NaSrBr$_3$ in No. 148 by HSE06 → calculated least direct gap 5.68 eV
Ti$_5$B$_6$H$_6$ in No. 187 by PBE → volume 7.2 Å³ per atom
Sr$_2$LuTa$_3$O$_{11}$ in No. 167 by HSE06 → calculated least direct gap 5.66 eV, calculated band gap with spin-orbit coupling 5.46 eV, density 8.28 g/cm³, energy above competing phases 34 meV/atom
MnW2O6 in P42/mnm by r2SCAN+U → volume 11.3 Å³ per atom